DFT results

HSE06 gives the complex formed by silicon at the zirconium position and calcium at the zirconium position in monoclinic ZrO2 (charge -1, spin 1/2, about C1 symmetry, nucleus: Ca with 7 O at 2.19 to 2.61 Å, part of the defect, 4.69 Å from the atom with the most spin) (remark: this charge is never the stable one) a ⁴³Ca quadrupolar coupling constant CQ of -5.15 MHz, a nuclear quadrupole coupling asymmetry η of 0.58, a spin density integrated over the atom's Voronoi cell of 0.005 electrons, a PAW-sphere p spin population of the atom of 0.001 electrons and a Nd↑ − Nd↓ in the atom's PAW sphere of 0.002 electrons.

PBEsol on HSE06 geometries predicts that the complex formed by tungsten at the hafnium position and calcium at the hafnium position in monoclinic HfO2 (charge -1, spin 1/2, about C1 symmetry, nucleus: Ca with 7 O at 2.20 to 2.41 Å, part of the defect, 3.28 Å from the atom with the most spin) has a ⁴³Ca quadrupolar coupling constant CQ of -1.82 MHz and a spin density integrated over the atom's Voronoi cell of 0.001 electrons.

DD-PBE0 on HSE06 geometries gives calcium at the gallium position in α-GaN (charge 0, spin 1/2, about Cs symmetry, nucleus: Ca with 4 N at 2.20 to 2.26 Å, part of the defect, 2.26 Å from the atom with the most spin) a ⁴³Ca quadrupolar coupling constant CQ of -3.57 MHz and a spin density integrated over the atom's Voronoi cell of 0.041 electrons.